DFT results

| crystal | space group | method | mean atoms-in-molecules (AIM) charge on Ni [e] | mean atoms-in-molecules (AIM) charge on Pt [e] | mean atoms-in-molecules (AIM) charge on Te [e] | mean atoms-in-molecules (AIM) charge on O [e] |
|---|---|---|---|---|---|---|
| tetragonal PtNiTeO<sub>6</sub> | P4<sub>2</sub>nm, No. 102 | r²SCAN+U | 1.42 | 1.73 | 3.36 | -1.09 |